Crystal & Symmetry & Method & Result \\
\hline
Sr3Pa2ZrN6 & C2/m, No. 12 & r2SCAN & Sr 4d partial density of states at the Fermi level per eV per Sr atom 0.58; Pa 6d partial density of states at the Fermi level per eV per Pa atom 0.28; Pa 5f partial density of states at the Fermi level per eV per Pa atom 1.38; Zr 4d partial density of states at the Fermi level per eV per Zr atom 1.06; N 2p partial density of states at the Fermi level per eV per N atom 0.048 \\
Sc4Sb2AsSe & P2/m, No. 10 & r2SCAN & Sc 3d partial density of states at the Fermi level per eV per Sc atom 0.46; Sb 5s partial density of states at the Fermi level per eV per Sb atom 0.002; Sb 5p partial density of states at the Fermi level per eV per Sb atom 0.081; As 4s partial density of states at the Fermi level per eV per As atom 0.002; As 4p partial density of states at the Fermi level per eV per As atom 0.052; Se 4p partial density of states at the Fermi level per eV per Se atom 0.042 \\
TaNiRuZn & I-4m2, No. 119 & r2SCAN & Ta 5d partial density of states at the Fermi level per eV per Ta atom 0.43; Ni 3d partial density of states at the Fermi level per eV per Ni atom 0.27; Ru 4d partial density of states at the Fermi level per eV per Ru atom 0.28; Zn 3d partial density of states at the Fermi level per eV per Zn atom 0.010 \\
V2MoRu3 & P4/mmm, No. 123 & r2SCAN & V 3d partial density of states at the Fermi level per eV per V atom 1.32; Mo 4d partial density of states at the Fermi level per eV per Mo atom 0.59; Ru 4d partial density of states at the Fermi level per eV per Ru atom 0.55 \\
Zr2Pt9Al & P4/mmm, No. 123 & r2SCAN & Zr 4d partial density of states at the Fermi level per eV per Zr atom 0.075; Pt 5d partial density of states at the Fermi level per eV per Pt atom 0.37; Al 3p partial density of states at the Fermi level per eV per Al atom 0.055 \\
SrMg2Al9 & R-3m, No. 166 & r2SCAN & Sr 4d partial density of states at the Fermi level per eV per Sr atom 0.55; Al 3p partial density of states at the Fermi level per eV per Al atom 0.33 \\
La2MgRu2 & C2/c & r2SCAN & La 5d partial density of states at the Fermi level per eV per La atom 0.22; La 4f partial density of states at the Fermi level per eV per La atom 0.021; Ru 4d partial density of states at the Fermi level per eV per Ru atom 0.21 \\
La4NiBi2 & I4/mmm, No. 139 & r2SCAN+rVV10 & La 5d partial density of states at the Fermi level per eV per La atom 1.10; La 4f partial density of states at the Fermi level per eV per La atom 0.11; Ni 3d partial density of states at the Fermi level per eV per Ni atom 0.18; Bi 6s partial density of states at the Fermi level per eV per Bi atom 0.009; Bi 6p partial density of states at the Fermi level per eV per Bi atom 0.11 \\
Ag5Br5F2 & C2/m, No. 12 & r2SCAN & Ag 4d partial density of states at the Fermi level per eV per Ag atom 0.34; Br 4p partial density of states at the Fermi level per eV per Br atom 0.42; F 2p partial density of states at the Fermi level per eV per F atom 0.12 \\
BaNi2Ga9 & P6/mmm, No. 191 & r2SCAN & Ba 5d partial density of states at the Fermi level per eV per Ba atom 0.35; Ni 3d partial density of states at the Fermi level per eV per Ni atom 0.44; Ga 4s partial density of states at the Fermi level per eV per Ga atom 0.13; Ga 4p partial density of states at the Fermi level per eV per Ga atom 0.17 \\
CaLaPd10 & Pmmm & r2SCAN & Ca 3d partial density of states at the Fermi level per eV per Ca atom 0.13; La 5d partial density of states at the Fermi level per eV per La atom 0.24; La 4f partial density of states at the Fermi level per eV per La atom 0.032; Pd 4d partial density of states at the Fermi level per eV per Pd atom 1.00 \\
LaScAg & P4/nmm & r2SCAN & La 5d partial density of states at the Fermi level per eV per La atom 1.08; La 4f partial density of states at the Fermi level per eV per La atom 0.092; Sc 3d partial density of states at the Fermi level per eV per Sc atom 0.99; Ag 4d partial density of states at the Fermi level per eV per Ag atom 0.042 \\